Simulation summary

| Compound | Space group | Theory | Result |
|---|---|---|---|
| monoclinic La-Ir-Au compound La3IrAu2 | C2/m, #12 | r2SCAN meta-GGA | interband ε2 (0.5 eV) 42; interband ε2 (0.75 eV) 33; interband ε2 (1 eV) 33; interband ε2 (1.25 eV) 35; interband ε2 (1.5 eV) 36; interband ε2 (2 eV) 11 |
| tetragonal Hf-Zr-In compound HfZrIn | I4mm, #107 | r2SCAN meta-GGA | interband ε2 (3 eV) 16; interband ε2 (5 eV) 12 |
| orthorhombic Ba-Ag-Zn compound Ba6AgZn5 | Cmmm, #65 | r2SCAN meta-GGA | interband ε2 (0.5 eV) 38; interband ε2 (0.75 eV) 22; interband ε2 (1 eV) 22; interband ε2 (1.25 eV) 18; interband ε2 (1.5 eV) 11; interband ε2 (2 eV) 10 |
| orthorhombic Sr-Mg-Pt compound Sr3MgPt3 | Cmcm, #63 | r2SCAN meta-GGA | interband ε2 (3 eV) 8.7; interband ε2 (5 eV) 4.7 |